* near-interface O vacancy with both H and F added, for a-HfO2 on a-InGaZnO4, 5.7 Å from interface 1 on the amorphous HfO2 side: TASK (remark: one site in one model; shallow levels aren't counted) stable charge across the gap of amorphous InGaZnO4 2 e